Calculated properties

## Ti2MoNi (P4/mmm, #123)
rev-vdW-DF2 results
formation enthalpy: -0.29 eV per atom

## OsGa3 (P42/mnm), -1.2% biaxial strain in the (001) plane
Hartree-Fock+SOC results
theoretical lowest direct bandgap: 6.347 eV